First-principles data

H at an interstitial site in low-density amorphous InGaZnO4, ρ = 5.24 g cm⁻³, mean value over samples / HSE06 + transition-state theory with r2SCAN prefactors (remark: a learned potential made the glass; the activation energy is too high, to judge by measurements) / log10 of the defect's diffusivity in cm²/s (charge +1, at 100 °C) -18.3 / log10 of the defect's diffusivity in cm²/s (charge +1, at 200 °C) -14.9 / log10 of the defect's diffusivity in cm²/s (charge +1, at 300 °C) -12.7 / log10 of the defect's diffusivity in cm²/s (charge +1, at 400 °C) -11.1